Computed values

formula & space group & method & result \\
\hline
Re6Hf2Lu & R-3m & r²SCAN & heat of formation -0.39 eV per atom \\
Co4LuB4 & P42/nmc & r²SCAN & total magnetic moment per atom 0.00 μB/atom \\